Computed values

With TM, we obtain for SnCuPd₂ (I4/mmm) (-3% biaxial strain parallel to (010)) an atomic volume of 14.9 A^3/atom. With MACE-MPA-0 (machine-learned potential), we obtain for CrAl2 (P6/mmm) an atomic volume of 13.8 A^3/atom. With DFT-r2SCAN, we obtain for Cd₂MgAsClI₂ (Pm) an atomic volume of 34.8 A^3/atom. Calculations on Rh₃Ir (P4/mmm) with PET-OMat-S (machine-learned potential) yield an atomic volume of 14.2 A^3/atom.